1. Ca2FeSbO6 (P21/c): r2SCAN+U shear modulus G 90 GPa, elastic modulus 231 GPa
2. CdAl4P4Se (R3m, #160): DFT (r2SCAN) electronic part of the relative permittivity at the r²SCAN level 7.21
3. BiAsTe3 (P2_1/m, #11): HSE06 with spin-orbit coupling computed band gap 0.39 eV
4. cubic lithium zinc antimonide: DFT (r2SCAN) static dielectric constant for point-charge screening 18.2
5. MnFe2Ge3 (manganese iron germanide) (Cmmm, #65), isolated Bi impurity: DFT (r2SCAN) bismuth heat of solution 1.03 eV, heat of solution of bismuth at its solubility limit 1.03 eV, V(cell with one Bi solute) − V(pristine cell) 10.8 Å^3
6. BeAl2SiN4(010) surface (Pc, #7): G0W0 from r2SCAN, with the vacuum from r2SCAN ionization energy (G0W0) 7.58 eV, electron affinity χ at the G_0W_0 level 0.29 eV
7. fluorite CdF2 (Fm-3m), no spin: r2SCAN+rVV10 mass density 6.47 g/cm3, crystal binding energy relative to isolated atoms 3.56 eV per atom [experiment: CdF2 (Fm-3m): density 6.33 g/cm³ (298 K), cohesive energy 3.32 eV per atom (heats of formation)]
8. Ti3GeO8 (P2/m): HSEsol enthalpy of formation -2.91 eV per atom
9. ScHf3Si4 (Pm): DFT (r2SCAN) enthalpy of formation -0.85 eV per atom
10. Sc3As2 (scandium arsenide) (Pnma, #62): DFT (r2SCAN) mass density 4.60 g/cm3, ΔE vs. competing phases 9 meV/atom, crystal binding energy relative to isolated atoms 4.87 eV per atom, density of states at the Fermi level 0.64 per eV per atom
11. MgTi4N5 (magnesium titanium nitride) (Immm, #71): DFT (r2SCAN) shear modulus G 201 GPa, elastic modulus 483 GPa
12. C4H6O5N6 (P2_1, #4): derived from HSE06, and from the study of self-trapping (r2SCAN+rVV10, with the carrier's self-interaction removed), with any spin-orbit correction computed conduction band minimum relative to the small hole polaron level, with any spin-orbit correction to Eg 2.42 eV
13. NaGaO2 (sodium gallate) (Pna2_1, #33): HISS computed bandgap energy Eg from HISS 5.60 eV, computed excess of the smallest direct bandgap over the fundamental bandgap at the HISS level 0.00 eV
14. Zr3AlC (zirconium aluminum carbide) (Cmcm, #63), isolated Si impurity: DFT (r2SCAN) silicon heat of solution -2.09 eV, heat of solution of silicon at its solubility limit 0.34 eV, V(cell with one Si solute) − V(pristine cell) -4.5 Å^3
15. ScZr3Co2 intermetallic (Fd-3m, #227): DFT (r2SCAN) average volume per atom 18.5 Å3/atom
16. Ba2RuO3 (barium ruthenium oxide) (Immm, #71): r2SCAN+rVV10 mass density 6.78 g/cm3, ΔE vs. competing phases 95 meV/atom, crystal binding energy relative to isolated atoms 5.51 eV per atom
17. V4Pt2CN(10-12) surface (P-3m1, #164): DFT (r2SCAN) work function 3.97 eV
18. EuBN (Cmcm, #63): DFT (r2SCAN) highest magnetic moment on any atom 6.41 μ_B, saturation magnetic polarisation Js 0.00 T, modulus of the electron spin polarization P(EF) 0.00 %, energy gain of the FM state over the most stable alternative spin configuration -18 meV per magnetic atom
19. V2Ru3In intermetallic (P4/mmm, #123): DFT (r2SCAN) mass density 9.95 g/cm3, ΔE vs. competing phases -11 meV/atom, crystal binding energy relative to isolated atoms 5.41 eV per atom, density of states at the Fermi level 0.76 per eV per atom
20. Ti2SiC (P63/mmc), dilute N solute: DFT (r2SCAN) heat of solution of nitrogen on the carbon sublattice -2.87 eV, heat of solution of nitrogen on the carbon sublattice at the solubility limit 0.13 eV, relaxation volume of N on the C site -2.1 Å^3
21. Zr6Co7Al16 intermetallic (Fm-3m, #225), (211) face: DFT (r2SCAN) surface energy per unit area 2.13 J m⁻²
22. rocksalt lanthanum arsenide(100) surface (Fm-3m, #225): DFT (r2SCAN) surface energy per unit area 0.63 J m⁻²
23. Zr2Be2Pb intermetallic (P4/mbm, #127): DFT (r2SCAN) average volume per atom 17.1 Å3/atom
24. Pr4Te3Se (R-3m), (01-18) surface: DFT (r2SCAN) non-dissociative NH3 adsorption energy with the r2SCAN functional -0.87 eV